First-principles data

| Compound | Symmetry | Case | Functional | Remark | Result |
|---|---|---|---|---|---|
| zinc-blende gallium phosphide | - | As at the Ga position, in its lowest form at each charge | DD-r2SCAN | the same atoms are lower as another defect; not checked against measurements | isotropic principal value of the elastic dipole (positive if it expands the crystal) (charge +2, Fermi level at the valence band top) 2.4 eV |
| zinc-blende ZnSe | - | Ge at the Zn position, in its lowest form at each charge | r2SCAN meta-GGA | not checked against measurements | isotropic principal value of the elastic dipole (positive if it expands the crystal) (charge +1, Fermi level at the valence band top) 5.1 eV |
| 3C-SiC | F-43m | interstitial Mn, in the lowest form on its migration path | DFT (PBEsol) | not checked against measurements | isotropic principal value of the elastic dipole (positive if it expands the crystal) (charge +1, Fermi level at the valence band top) 10.2 eV |
| bcc niobium | - | substitutional Re impurity | r2SCAN meta-GGA | the same calculation in PBEsol missed its lab check | isotropic principal value of the elastic dipole (positive if it expands the crystal) -4.7 eV |
| zinc-blende CdTe | F-43m | vacancy of Te, in its lowest form at each charge | DD-r2SCAN | not checked against measurements | isotropic principal value of the elastic dipole (positive if it expands the crystal) (charge +2, Fermi level at the valence band top) 9.6 eV |
| rock-salt magnesium oxide | - | Be in an interstitial position, in the lowest form on its migration path | r2SCAN meta-GGA | not checked against measurements | isotropic principal value of the elastic dipole (positive if it expands the crystal) (charge +2, Fermi level at the valence band top) 12.0 eV |
| cubic aluminum arsenide | - | Te at the As position, in its lowest form at each charge | DD-r2SCAN | not checked against measurements | isotropic principal value of the elastic dipole (positive if it expands the crystal) (charge +1, Fermi level at the valence band top) 5.5 eV |
| zinc-blende gallium arsenide | F-43m | vanadium at the Ga position, in its lowest form at each charge | DD-r2SCAN | - | isotropic principal value of the elastic dipole (positive if it expands the crystal) (charge 0) 1.1 eV |